Calculated properties

| formula | space group | case | method | remark | electron effective mass [m_e] |
|---|---|---|---|---|---|
| AlB7N8 | Cmm2, no. 35 | -1.5% [100] uniaxial strain | GFN1-xTB (tight binding) | doubtful | 1.19 |
| InGaAl2O6 | R3, no. 146 | - | DFT-PBEsol | - | 0.29 |
| HfSnO4 | P-4m2, no. 115 | - | SCAN | - | 0.31 |
| Se3Cl2 | P21/c, no. 14 | +2.4% [100] uniaxial strain | DFT (LDA) | doubtful | 1.04 |
| Mg4STe3 | P-4m2, no. 115 | - | DFT-PBE | - | 0.21 |
| Sr2ScTaO6 | P4/mmm | - | DFT-PBE | doubtful | 0.43 |
| α-V2O5 | Pmmn | +1.5% biaxial strain in the (100) plane | DFT (LDA) | doubtful: it relaxed to a cell whose proportions differ from the given one's by over 8% | 1.96 |
| InAuS3 | Cc, no. 9 | +1.5% (001) biaxial strain | AM05 | - | 0.76 |
| HfZrSe4 | P21/m, no. 11 | - | DFT-r2SCAN | - | 0.38 |
| AlZr2NbO8 | I-4, no. 82 | -2% [001] uniaxial strain | DFT-PBEsol | - | 1.30 |
| BaPb2As2O8 | P1, no. 1 | - | DFT-PBEsol | - | 0.48 |
| InGa2P3 | I-4m2 | +6.75% shear strain between [100] and [001] | DFT-PBEsol | - | 0.18 |